Computed values

We ran harmonic transition-state theory on RPBE//rev-vdW-DF2 on Si₃H₈* → SiH₃SiH₂SiH₂* + H* over Si-terminated Mo₃Si(110) in the presence of 3.7 PF₃ per nm² (in-plane cell area 1.35 nm²) (remark: the layer rearranges into a higher form than its reference, and a lower one may exist) and found that its log10 of the backward rate constant in s⁻¹ (300 °C, per site at unit coverages) is 9.0 and its log10 of the reaction probability per collision from the gas (300 °C, if the layer doesn't block it) is -12.5.